| formula | space group | case | functional | average volume per atom [Å³/atom] |
|---|---|---|---|---|
| LiVF6 | C2/m | -1.2% axial strain in the [001] direction | GGA-PBEsol | 13 |